Simulation summary

DFT (r2SCAN) run on WTe3O12 (P2) finished: elastic constant (C11) = 89.4 GPa, elastic constant (C12) = 54.0 GPa, elastic constant (C13) = 25.5 GPa, elastic constant (C22) = 198 GPa, elastic constant (C23) = 103 GPa, elastic constant (C33) = 199 GPa
r²SCAN+U and HSE06 run on Ni2MnSnO6 (R3) finished: elastic constant (C15) = 2.5 GPa
DFT (r2SCAN) run on orthorhombic MgSiAsP (I2_12_12_1, No. 24) finished: elastic constant (C11) = 116 GPa, elastic constant (C12) = 49.4 GPa, elastic constant (C13) = 59.8 GPa, elastic constant (C22) = 119 GPa, elastic constant (C23) = 59.8 GPa, elastic constant (C33) = 82.4 GPa
DFT (r2SCAN) run on orthorhombic Bi2WO6 (Pca2_1, No. 29) finished: elastic constant (C11) = 137 GPa, elastic constant (C12) = 44.3 GPa, elastic constant (C13) = -5.5 GPa, elastic constant (C22) = 105 GPa, elastic constant (C23) = 15.7 GPa, elastic constant (C33) = 114 GPa